Computed values

## Sr4Zn3Ge (Pmm2, orthorhombic)
DFT-PBEsol results
density of states within about 0.4 eV of the Fermi energy: 0.775 states/eV per atom

## CoSbTe (P2_1/c, monoclinic)
DFT-HSE06 results
remark: doubtful: the average over energy may be far from the value at the Fermi level itself, and can even change the other way
density of states within about 0.4 eV of the Fermi energy: 0.170 states/eV per atom